| Formula | Space group | Case | Theory | Curie temperature by the fit to orders [K] | lab value |
|---|---|---|---|---|---|
| CrTiF5 | C2/c, no. 15 | transition: Curie | r²SCAN fit to orders, Monte Carlo | 37 | Curie temperature 26 K (magnetic measurements) |